Q: What does r²SCAN give for an O vacancy near the interface of SiO2 on Si3N4 (0.4 Å into the amorphous SiO2 from interface 1, at a site bonded to 2 Si) (remark: one site in one model; the carrier is trapped on other atoms nearby; the same calculation in HSE06 missed its lab check)?
A: The Fermi level above the amorphous Si3N4 VBM at which charge states 0 and -1 have equal formation energy is 2.48 eV and the Fermi level above the amorphous Si3N4 VBM at which charge states -1 and -2 have equal formation energy is 3.18 eV.